DFT results

The reaction O-W(NtBu)2(NMe2)* + OH → O-W(NtBu)2(OH)* + NMe2 (ligand's substitution by a radical; following O-H* + W(NtBu)2(NMe2)2 → O-W(NtBu)2(NMe2)* + HNMe2; the grafted W is bonded to one O of the surface) on α-cristobalite SiO2(101) with 4.9 Q3 silanols (single Si-OH) per nm² (1.63 nm² slab cell) was studied in transition-state theory on r2SCAN+rVV10 (remark: not checked against measurements; depends on whether the radical takes a hydrogen bond; the products lie above the transition state; the surface has already gained unpaired spins), where its log10 of the rate constant of crossing the barrier in s⁻¹ (from the adsorbed state, 100 °C) equals 7.1, its log10 of the rate constant of crossing the barrier in s⁻¹ (from the adsorbed state, 200 °C) equals 8.5, its log10 of the rate constant of crossing the barrier in s⁻¹ (from the adsorbed state, 300 °C) equals 9.4 and its log10 of the rate constant of crossing the barrier in s⁻¹ (from the adsorbed state, 400 °C) equals 10.1.
Within r2SCAN+rVV10, an S vacancy with added Cl near the interface of amorphous SiO2 on monolayer MoS2 (1.5 Å from interface 1 in monolayer MoS2) (remark: one site in one model; the same calculation in HSE06 missed its lab check) is found to have a transition level above valence band of monolayer MoS2 (+1/0) of 1.22 eV.
Within r2SCAN on HSE06 geometries, the (Sc(Hf) + W(Hf)) complex in monoclinic hafnium dioxide (charge +2, spin 1/2, about C1 symmetry, nucleus: O with 3 Hf at 2.04 to 2.18 Å, 2.74 Å from the atom with the most spin) is found to have a net spin on the atom (in its Voronoi cell) of 0.072 electrons.
An In atom (bonded to 4 O; to 5 O without the defect; 2.88 Å from the defect) at an O vacancy holding two H (charge +2; as one H on metal and a hydroxyl; the missing O was bonded to 1 In, 1 Ga and 1 Zn; nearest metals Zn at 1.9 Å, Ga at 2.1 Å, In at 2.9 Å, Ga at 3.3 Å and Ga at 3.3 Å) in a-InGaZnO (In:Ga:Zn = 1:2:1) was studied in r2SCAN (remark: not checked against measurements; a learned potential made the glass; without the cell's charged background, about 0.2 eV higher per unit of positive charge; with the core hole its sign may differ), where its initial-state In 1s binding-energy shift (relative to its element's mean in the defect-free film) equals 0.97 eV and its initial-state In 1s binding-energy shift (relative to the same atom without the defect) equals 0.32 eV.
The Au(Zr) defect in monoclinic zirconium oxide [P21/c] (charge +2, spin 1/2, about C1 symmetry, nucleus: O with 3 Zr at 2.17 to 2.24 Å, with the most spin) was studied in HSE06, where its net p spin on the atom (in its PAW sphere) equals 0.660 electrons.
BP [F-43m] (in shear on (111) along [11-2], other stresses relaxed) was studied in RPBE (remark: past the peak, where the crystal may have given way), where its true shear stress (at 47.2% shear strain) equals 25.1 GPa.
Ge–O bond cleavage in GeH(SiH3)2-OH (a cluster model of SiGe) by F⁻ in aqueous solution (explicit solvation by 3 further H2O, 1 mol dm⁻³ etchant, by an associative mechanism) was studied in ωB97M-V/SMD//B3LYP-D4 (remark: this method missed its lab check; no saddle was found, so a constrained structure stands in for it), where its Gibbs energy of the first transition state relative to the separated reactants (Ge-F forms, 25 °C) equals 61.4 kJ/mol.
Within RPBE on rescaled r2SCAN geometries, a single B atom inserted into amorphous Ti35Si22N43 (in one cell, at the highest saddle of the easiest endless path, with nearby atoms N 1.90, Si 1.96, Ti 2.03, Si 2.09, Ti 2.16, Ti 2.24 Å away, without zero-point energy) (remark: not checked against measurements; a most stable site has a host atom moved to another place, and a lower one may have been missed; for H in metallic glasses such barriers are mostly above the measured ones; a learned potential made the glass) is found to have an activation energy of diffusion of 2.23 eV.